[r²SCAN] Nb2CoIrGe2 (Pm): n-type DOS effective mass = 0.64 m_0, effective conduction band density of states (300 K) = 1.3e+19 cm^-3, CB1–CB2 separation = 0.00 eV, m_h* = 1.2 m_0, hole density-of-states effective mass = 2.2 m_0, effective valence band density of states (300 K) = 8.1e+19 cm^-3
[r2SCAN+rVV10] C10H10N12NiO2 (P2_1/c): n-type DOS effective mass = 2.6 m_0, effective conduction band density of states (300 K) = 1.1e+20 cm^-3, energy separation to the next conduction band of the same spin = 0.00 eV, absolute energy difference between the majority- and minority-spin conduction band edges = 0.03 eV, m_h* = 10 m_0, hole density-of-states effective mass = 7.7 m_0
[r2SCAN+U+rVV10] KPb2CrBr8 (P2/m): n-type DOS effective mass = 9.7 m_0, effective conduction band density of states (300 K) = 7.6e+20 cm^-3, energy separation to the next conduction band of the same spin = 0.00 eV, m_h* = 1.4 m_0, hole density-of-states effective mass = 1.9 m_0, effective valence band density of states (300 K) = 6.5e+19 cm^-3
[r2SCAN+rVV10] Rb2HgPdBr6 (I4/mmm): n-type DOS effective mass = 1.5 m_0, effective conduction band density of states (300 K) = 4.7e+19 cm^-3, CB1–CB2 separation = 1.79 eV, m_h* = 0.49 m_0, hole density-of-states effective mass = 1.5 m_0, effective valence band density of states (300 K) = 4.7e+19 cm^-3
[r²SCAN] Ba2OF2 (Ibam): n-type DOS effective mass = 0.58 m_0, effective conduction band density of states (300 K) = 1.1e+19 cm^-3, CB1–CB2 separation = 1.12 eV, m_h* = 6.4 m_0, hole density-of-states effective mass = 6.6 m_0, effective valence band density of states (300 K) = 4.3e+20 cm^-3
[r2SCAN+U] CuCoAlO4 (P4_122): n-type DOS effective mass = 7.8 m_0, effective conduction band density of states (300 K) = 5.5e+20 cm^-3, energy separation to the next conduction band of the same spin = 0.00 eV, m_h* = 4.9 m_0, hole density-of-states effective mass = 5.3 m_0, effective valence band density of states (300 K) = 3e+20 cm^-3
[r2SCAN+U] Co3Fe4(PO4)6 (P-1): n-type DOS effective mass = 18 m_0, effective conduction band density of states (300 K) = 1.9e+21 cm^-3, energy separation to the next conduction band of the same spin = 0.13 eV, hole density-of-states effective mass = 15 m_0, effective valence band density of states (300 K) = 1.4e+21 cm^-3, valence-band separation E_v1 − E_v2 within the VBM spin channel = 0.15 eV
[r2SCAN+rVV10] AlP3N3HBr4Cl6 (P-1): n-type DOS effective mass = 13 m_0, effective conduction band density of states (300 K) = 1.2e+21 cm^-3, CB1–CB2 separation = 0.00 eV, hole density-of-states effective mass = 16 m_0, effective valence band density of states (300 K) = 1.6e+21 cm^-3, energy separation between the two highest valence bands = 0.04 eV
[r²SCAN] YAuO2 (P63/mmc): n-type DOS effective mass = 1.1 m_0, effective conduction band density of states (300 K) = 3e+19 cm^-3, CB1–CB2 separation = 0.38 eV, m_h* = 1.2 m_0, hole density-of-states effective mass = 9.4 m_0, effective valence band density of states (300 K) = 7.2e+20 cm^-3
[r2SCAN+U] CaV3O7 (Pnma): n-type DOS effective mass = 16 m_0, effective conduction band density of states (300 K) = 1.6e+21 cm^-3, energy separation to the next conduction band of the same spin = 0.00 eV, m_h* = 11 m_0, hole density-of-states effective mass = 11 m_0, effective valence band density of states (300 K) = 9.6e+20 cm^-3
[r2SCAN+rVV10] KTl2BiCl6 (R3): n-type DOS effective mass = 1.3 m_0, effective conduction band density of states (300 K) = 3.5e+19 cm^-3, CB1–CB2 separation = 0.73 eV, m_h* = 4.3 m_0, hole density-of-states effective mass = 5.1 m_0, effective valence band density of states (300 K) = 2.9e+20 cm^-3
[r²SCAN] Sm6RuO12 (R-3): n-type DOS effective mass = 5.9 m_0, effective conduction band density of states (300 K) = 3.6e+20 cm^-3, energy separation to the next conduction band of the same spin = 3.42 eV, absolute energy difference between the majority- and minority-spin conduction band edges = 0.73 eV, m_h* = 4.1 m_0, hole density-of-states effective mass = 5.1 m_0
[r2SCAN+U] copper cobaltite (I4_1/amd): n-type DOS effective mass = 3.1 m_0, effective conduction band density of states (300 K) = 1.4e+20 cm^-3, energy separation to the next conduction band of the same spin = 0.43 eV, absolute energy difference between the majority- and minority-spin conduction band edges = 1.76 eV, m_h* = 3.5 m_0, hole density-of-states effective mass = 8.3 m_0
[r2SCAN+rVV10] C3H10Cd2N2Se2 (Cmc2_1): n-type DOS effective mass = 0.79 m_0, effective conduction band density of states (300 K) = 1.7e+19 cm^-3, CB1–CB2 separation = 1.43 eV, m_h* = 2.7 m_0, hole density-of-states effective mass = 3.9 m_0, effective valence band density of states (300 K) = 1.9e+20 cm^-3
[r2SCAN+rVV10] Tl2Pb2US6 (C2/m): n-type DOS effective mass = 34 m_0, effective conduction band density of states (300 K) = 5e+21 cm^-3, CB1–CB2 separation = 0.26 eV, m_h* = 1.6 m_0, hole density-of-states effective mass = 6.7 m_0, effective valence band density of states (300 K) = 4.4e+20 cm^-3
[r2SCAN+rVV10] InAlP2Se8 (P222): n-type DOS effective mass = 5.3 m_0, effective conduction band density of states (300 K) = 3.1e+20 cm^-3, CB1–CB2 separation = 0.00 eV, m_h* = 1.4 m_0, hole density-of-states effective mass = 1.3 m_0, effective valence band density of states (300 K) = 3.8e+19 cm^-3